DD-RSH-CAM predicts that rhombohedral Y2SSe2 in R3m, rhombohedral has a calculated band gap of 3.12 eV.

DFT-HSE06 gives rhombohedral barium bismuth aluminum oxide BaBi2Al2O7 in R32, rhombohedral a calculated band gap of 4.64 eV.

DFT-HSE06 predicts that Hf3VO8 in Pm has a calculated band gap of 2.54 eV.

DFT-HSE06 gives tetragonal Rb2CdGeTe4 in I-42m, tetragonal a calculated band gap of 1.52 eV.

DFT-HSE06 gives hexagonal sodium chromium sulfide Na6CrS4 in P6_3mc, hexagonal a calculated band gap of 1.63 eV.

HSE06+D3(BJ) gives Li2Al2Se3Te in Pm (on the lattice of In2Al2Se3Te) a calculated band gap of 1.86 eV.

DFT-HSE06 predicts that Hg3Zn2Se2Te3 in Imm2 has a calculated band gap of 0.34 eV.

HSEsol gives tetragonal WRu5Al4 intermetallic in P4/mmm, tetragonal a calculated band gap of 0.00 eV.